{"formula": "orthorhombic lanthanum ferrite (LaFeO3)", "sg": "Imma", "experiment": "LaFeO3 (orthorhombic perovskite, Pnma): saturation moment per atom 0.0088 μB (single crystal, in a saturating field, weak ferromagnetic moment of canted antiferromagnet)", "xc": "AM05", "net spin moment [μB per atom]": 0.59}
{"formula": "tetragonal Cu2Ge4MoTi", "sg": "P4mm", "xc": "PET-OMat-S (machine-learned potential)", "softest optical mode frequency at q = 0 (negative if unstable) [cm⁻¹]": 89.90}
{"formula": "W2Co", "sg": "I4/mcm", "xc": "N12", "remark": "without LO-TO splitting", "maximum zone-center phonon frequency (no LO-TO splitting) [cm⁻¹]": 333}
{"formula": "Ca3Sb2S4Te2", "sg": "R-3m", "case": "-1.5% biaxial strain in the (0001) plane", "xc": "MACE-MPA-0+D3(BJ) (machine-learned potential)", "strain energy [meV per atom]": 3.303, "mean biaxial stress (tension positive) [GPa]": -1.388}
{"formula": "hexagonal LiNPb", "sg": "P6_3mc", "xc": "vdW-DF3-opt1", "V/N [Å3/atom]": 16.6}
{"formula": "monoclinic Br3Cl3Cs2Pb2", "sg": "Cm", "xc": "SOGGA", "V/N [Å3/atom]": 34.8}
{"formula": "orthorhombic cesium nitrite (CsNO2)", "sg": "Amm2", "xc": "GGA-PBEsol", "remark": "doubtful", "hole effective mass (harmonic mean over directions) [m_0]": 2.438}
{"formula": "PdCuSbO", "sg": "P4/nmm", "xc": "MACE-MPA-0 (machine-learned potential)", "ΔHf [eV/atom]": -0.40}
{"formula": "rhombohedral thallium hexafluoroarsenate (TlAsF6)", "sg": "R-3m", "xc": "r²SCAN", "static relative permittivity": 8.6}
{"formula": "monoclinic CdCu2Se2SiTe2", "sg": "C2", "xc": "GGA-PBEsol", "V/N [Å3/atom]": 24.5}
{"formula": "tetragonal Al4As5B", "sg": "I-4", "xc": "GGA-PBEsol", "C13 [GPa]": 59.45, "C33 [GPa]": 127.9, "C44 [GPa]": 60.61, "Voigt-Reuss-Hill Poisson ratio ν_VRH": 0.255, "empirical-model Hv [GPa]": 7.187, "vL (polycrystal) [km/s]": 6.047}
{"formula": "cubic InNi2", "sg": "Fd-3m", "xc": "r²SCAN", "ΔHf [eV/atom]": -0.02}